Calculated properties

formula, space group, method, remark, formation energy per atom [eV per atom]
InAl₂As₂Sb, P3m1, MS2, -, -0.34
V3Mo2, R-3m, PET-OMat-S (machine-learned potential), -, -0.10
Ca₃MgTe₄, Pm-3m, TM, -, -1.46
ordered Cd₀.₂₅Hg₀.₇₅S₀.₅Te₀.₅, R3m, r2SCAN+rVV10, -, -0.25
ordered Na₀.₅K₀.₅F, R-3m, DFT (LDA), -, -2.86
Cu₂GeSe₂Te, Imm2, PET-OMAD-S (machine-learned potential), -, -0.17
zinc hexafluorostannate, R-3, DFT-r2SCAN, -, -2.69
Cs₃TlIn₂O₆, C2/m, DFT-r2SCAN, -, -1.44
Zr₂Nb₂CoIrSi₄, C222, BEEF-vdW, -, -0.49
ZrTiSe6, Pm, DFT (LDA), doubtful: it includes the strain energy of another functional's geometry, -0.96
Ta₆PtSn, Pm-3, SevenNet-0 (machine-learned potential), -, -0.23
ordered Sr₀.₂₅Ca₀.₇₅S, P4/mmm, SCAN, -, -2.45
Hg₂Al, P6₃mc, DFT-PBEsol, -, 0.07
Ta₄SbC₂As, P-6m2, DFT-HSE06, -, -0.58
ordered InI₀.₅Br₀.₅, P-1, rVV10, -, -0.68
AlTlP2, I-42d, DFT-r2SCAN, -, -0.30